DFT results

TiMoCN (I4̄m2, tetragonal) by PBEsol -> electronic DOS in a window of about ±0.2 eV centered on the Fermi energy 0.558 states/eV per atom, G_Hill 149.6 GPa, Young's modulus E in the Hill approximation 389.4 GPa, c11 678.4 GPa, c12 153.2 GPa, c13 146.8 GPa
TiWSe2Te2 (P-6m2) by r²SCAN -> electronic DOS in a window of about ±0.2 eV centered on the Fermi energy 0.291 states/eV per atom
In₄NAs₃ (Amm2, orthorhombic), -2.25% biaxial strain in (001), no Poisson relaxation by r²SCAN -> electronic DOS in a window of about ±0.2 eV centered on the Fermi energy 0.118 states/eV per atom, E_strain 11.82 meV per atom, direction-averaged in-plane stress σip (positive for tension) -3.560 GPa
TiAg₃Se₄ (P4̄3m, cubic) by LDA -> electronic DOS in a window of about ±0.2 eV centered on the Fermi energy 0.697 states/eV per atom
palladium monosilicide (P4/nmm, tetragonal) by HSE12s -> electronic DOS in a window of about ±0.2 eV centered on the Fermi energy 0.203 states/eV per atom, average Fermi velocity 9.113 10⁵ m/s
MgHf₂In (Fm3̄m, cubic) by PBEsol -> electronic DOS in a window of about ±0.2 eV centered on the Fermi energy 0.866 states/eV per atom, average Fermi velocity 3.271 10⁵ m/s, c11 87.67 GPa, c12 102.8 GPa, c44 75.49 GPa
TaIrPtNi (I4̄m2, tetragonal) by HSE06 -> electronic DOS in a window of about ±0.2 eV centered on the Fermi energy 0.430 states/eV per atom, average Fermi velocity 5.225 10⁵ m/s
Hf₂OS (P6₃/mmc, hexagonal), fixed Hf₂CS cell by revTPSS -> electronic DOS in a window of about ±0.2 eV centered on the Fermi energy 0.792 states/eV per atom
Ti₂CuAl₃ (R3̄m, rhombohedral), (112̄0) biaxial strain, ε = +0.75% by HSE06 -> electronic DOS in a window of about ±0.2 eV centered on the Fermi energy 0.234 states/eV per atom, spin polarisation of the electronic states near the Fermi level -60.80 %, largest local spin magnetic moment μ_spin 0.867 Bohr magnetons, E_strain 1.502 meV per atom, direction-averaged in-plane stress σip (positive for tension) 2.069 GPa
TaCu₃ (Pm3̄m, cubic), fixed VCu₃ cell by PBEsol -> electronic DOS in a window of about ±0.2 eV centered on the Fermi energy 1.416 states/eV per atom, average Fermi velocity 2.472 10⁵ m/s
PbGe9 (R3m) by LAK -> electronic DOS in a window of about ±0.2 eV centered on the Fermi energy 0.058 states/eV per atom
Ti₄ZnCoN₂ (Amm2, orthorhombic), (010) biaxial strain, ε = +2.4% by LDA -> electronic DOS in a window of about ±0.2 eV centered on the Fermi energy 0.662 states/eV per atom
WMoRh2 (P4/mmm) by SCAN -> electronic DOS in a window of about ±0.2 eV centered on the Fermi energy 0.427 states/eV per atom, average Fermi velocity 7.677 10⁵ m/s
Zr3N (P6322) by BEEF-vdW -> electronic DOS in a window of about ±0.2 eV centered on the Fermi energy 0.679 states/eV per atom
austenitic MnNi₂Ga by r²SCAN -> electronic DOS in a window of about ±0.2 eV centered on the Fermi energy 0.703 states/eV per atom, average Fermi velocity 4.130 10⁵ m/s, spin polarisation of the electronic states near the Fermi level -50.37 %, largest local spin magnetic moment μ_spin 3.753 Bohr magnetons; vs measured: ordered moment 3.84 μB (L2_1 austenite, for Mn, neutron diffraction)
In3SbTe2 (I4/mmm) by HSE06 -> electronic DOS in a window of about ±0.2 eV centered on the Fermi energy 0.305 states/eV per atom
MgZrPdZn (F4̄3m, cubic) by rev-vdW-DF2 -> electronic DOS in a window of about ±0.2 eV centered on the Fermi energy 0.516 states/eV per atom, average Fermi velocity 3.846 10⁵ m/s
Ir₂Cu₂Ni (C2/m, monoclinic) by PBEsol (remark: doubtful: it relaxed to a cell whose proportions differ from the given one's by over 8%) -> electronic DOS in a window of about ±0.2 eV centered on the Fermi energy 0.898 states/eV per atom, spin polarisation of the electronic states near the Fermi level -7.20 %, G_Hill 118.5 GPa, Young's modulus E in the Hill approximation 307.2 GPa, c11 478.1 GPa, c12 172.2 GPa
1T-tantalum(IV) selenide (P3̄m1, trigonal), ε_[11̄00] = +2%, uniaxial by HSE06+D3(BJ) -> electronic DOS in a window of about ±0.2 eV centered on the Fermi energy 0.395 states/eV per atom, average Fermi velocity 6.796 10⁵ m/s, E_strain 4.077 meV per atom, uniaxial stress (+ tensile, − compressive) 3.221 GPa
TiNb3C2N2 (I4/mmm) by r²SCAN+SOC -> electronic DOS in a window of about ±0.2 eV centered on the Fermi energy 0.393 states/eV per atom
Ta2CuAl (I4/mmm) by r²SCAN -> electronic DOS in a window of about ±0.2 eV centered on the Fermi energy 0.413 states/eV per atom, average Fermi velocity 5.715 10⁵ m/s, orientationally averaged unscreened plasma frequency 5.464 eV, bare in-plane plasma frequency ωp,ab 6.311 eV, c-axis unscreened plasma energy 3.147 eV, directionally averaged resistivity–mean free path product 10.98 10⁻¹⁶ Ω m²
Ba₂SrCa (Cmmm, orthorhombic) by PBEsol -> electronic DOS in a window of about ±0.2 eV centered on the Fermi energy 1.155 states/eV per atom, G_Hill 7.15 GPa, Young's modulus E in the Hill approximation 17.72 GPa, orientationally averaged unscreened plasma frequency 2.541 eV, directionally averaged resistivity–mean free path product 27.02 10⁻¹⁶ Ω m², Voigt-Reuss-Hill Poisson ratio ν_VRH 0.239
TaRh₂Zn (I4/mmm, tetragonal) by PBEsol -> electronic DOS in a window of about ±0.2 eV centered on the Fermi energy 0.317 states/eV per atom, average Fermi velocity 6.393 10⁵ m/s, G_Hill 90.59 GPa, Young's modulus E in the Hill approximation 241.7 GPa, c11 309.4 GPa, c12 190.6 GPa
MgTaN2 (I41/amd) by r²SCAN+SOC -> electronic DOS in a window of about ±0.2 eV centered on the Fermi energy 0.200 states/eV per atom
GaAg₃ (P6̄m2, hexagonal) by r²SCAN -> electronic DOS in a window of about ±0.2 eV centered on the Fermi energy 0.218 states/eV per atom, orientationally averaged unscreened plasma frequency 7.413 eV, bare in-plane plasma frequency ωp,ab 7.284 eV, c-axis unscreened plasma energy 7.664 eV, directionally averaged resistivity–mean free path product 11.45 10⁻¹⁶ Ω m², resistivity–mean free path product in the basal plane 11.11 10⁻¹⁶ Ω m²
ZrWGe₂Si₂ (P4mm, tetragonal) by r²SCAN -> electronic DOS in a window of about ±0.2 eV centered on the Fermi energy 0.266 states/eV per atom, orientationally averaged unscreened plasma frequency 4.840 eV, bare in-plane plasma frequency ωp,ab 5.359 eV, c-axis unscreened plasma energy 3.586 eV, directionally averaged resistivity–mean free path product 16.06 10⁻¹⁶ Ω m², resistivity–mean free path product in the basal plane 13.13 10⁻¹⁶ Ω m²
Hf₃TiIr₄ (Imm2, orthorhombic), (100) biaxial strain, ε = -0.5% by mBEEF -> electronic DOS in a window of about ±0.2 eV centered on the Fermi energy 0.603 states/eV per atom, E_strain 1.207 meV per atom, direction-averaged in-plane stress σip (positive for tension) -2.204 GPa
NiAu₂CuSn₂ (Immm, orthorhombic), P = 8 GPa by r²SCAN -> electronic DOS in a window of about ±0.2 eV centered on the Fermi energy 0.375 states/eV per atom
LiAg (Fd3̄m, cubic) by HSE06 -> electronic DOS in a window of about ±0.2 eV centered on the Fermi energy 0.305 states/eV per atom
Au₂CuAl (P4/mmm, tetragonal), fixed Pt₂CuAl cell by AM05 -> electronic DOS in a window of about ±0.2 eV centered on the Fermi energy 0.279 states/eV per atom, average Fermi velocity 10.91 10⁵ m/s
V₃Se₂ (I4/mmm, tetragonal), fixed Nb₃Se₂ cell by vdW-DF-cx -> electronic DOS in a window of about ±0.2 eV centered on the Fermi energy 1.075 states/eV per atom
V₈Au (I4/mmm, tetragonal), (001) biaxial strain, ε = +2% by LDA -> electronic DOS in a window of about ±0.2 eV centered on the Fermi energy 1.070 states/eV per atom